Calculated properties

Formula & Symmetry & Case & Theory & Remark & Result & lab value \\
\hline
CHfN$_2$Zr$_2$ & I4/mmm & - & HSE06 hybrid DFT & doubtful: it includes the strain energy of another functional's geometry & ΔH$_f$ -1.62 eV atom⁻¹ & - \\
CN$_3$Y$_8$ & R$\bar{3}$m & neutral Y self-interstitial ($\mathrm{Y_{i}}$), 48 atoms per supercell, pure elements as reference & MS2 & doubtful: it includes the strain energy of another functional's geometry & E$_f$ 4.27 eV & - \\
AlC$_3$Nb$_4$ MAX phase & - & substitutional Mo on the Nb site (MoNb) (3-fold site), doped with 12.5% molybdenum & r2SCAN meta-GGA & - & lattice parameter a 3.137 Å; unit-cell edge length c 24.11 Å; average of the 3 shortest interatomic distances from the doping site 2.093 Å; relative change in volume per atom -1.003 % & - \\
YScO$_3$ (yttrium orthoscandate) & Pnma & - & HSE06 hybrid DFT & - & calculated band gap 6.37 eV & YScO3 (phase not stated): band gap = 5.8 eV (film, co-sputtered on Ge) \\
Ag$_4$CuMg$_5$ & P4/mmm & (110) face, 9.1 Å thick layer & HSE06 hybrid DFT & - & DOS near E$_F$ (about ±0.2 eV) 0.323 states/eV per atom & - \\
MoP$_2$V & P$\bar{3}$m1 & - & MS1 & - & calculated band gap 0.00 eV & - \\
Ag$_2$MgSn & P4/mmm & neutral Sn-on-Ag antisite (SnAg), 32 atoms per supercell, pure elements as reference & DFT (PBEsol) & - & E$_f$ 0.62 eV & - \\
ordered NbW$_{0.5}$Mo$_{0.5}$Se$_4$ & P$\bar{6}$m2 & neutral W-on-Se antisite (WSe) (site 3 of 4), 36-atom supercell & r2SCAN+D3(BJ)-ATM & - & DOS near E$_F$ (about ±0.4 eV) 0.318 states/eV per atom & - \\
AuBaGaZn$_2$ & I4mm & neutral Ga self-interstitial ($\mathrm{Ga_{i}}$), 25 atoms per supercell, pure elements as reference & PET-OMAD-S (machine-learned potential) & - & E$_f$ 0.88 eV & - \\
HfS$_3$ (hafnium trisulphide) & P2$_1$/m & - & DD-r2SCANH & - & calculated largest energy gap near the Fermi level 2.235 eV; calculated energy gap between occupied and unoccupied states 2.235 eV & optical gap = 1.95 eV (ZrSe3 type, diffuse reflectance spectroscopy) \\
Mg$_2$S$_7$Zn$_5$ & R3m & substitutional Li on the Zn site (LiZn) (site 5 of 5), on 1 of 15 sublattice sites & r2SCAN meta-GGA & - & ΔE$_{sub}$ 0.76 eV & - \\
ordered ZrIn$_{0.5}$Al$_{0.5}$ & P4/mmm & - & r2SCAN+rVV10 & - & cell volume per atom 20.4 Å³/atom & - \\